{"formula": "PdWP2", "sg": "P63/mmc", "xc": "SOGGA", "cell volume per atom [Å³ per atom]": 14.6}
{"formula": "NbV2In3", "sg": "C2/m", "xc": "HSE06", "cell volume per atom [Å³ per atom]": 17.9}
{"formula": "ordered Rb0.5K1.5O", "sg": "P-4m2", "xc": "r²SCAN", "cell volume per atom [Å³ per atom]": 22.6}
{"formula": "SbSeCl", "sg": "C2/m", "xc": "r²SCAN+rVV10", "cell volume per atom [Å³ per atom]": 28.1}
{"formula": "Mg3TiAg4", "sg": "P4/mmm", "xc": "r²SCAN+D3(BJ)-ATM", "cell volume per atom [Å³ per atom]": 17.5}
{"formula": "La2PdGa", "sg": "Amm2", "xc": "PBEsol", "cell volume per atom [Å³ per atom]": 25.5}
{"formula": "Mg2Pb4Se5Te", "sg": "P3m1", "xc": "PET-OMat-S (machine-learned potential)", "cell volume per atom [Å³ per atom]": 36.0}
{"formula": "SnCoGe", "sg": "F-43m", "xc": "AM05", "cell volume per atom [Å³ per atom]": 16.8}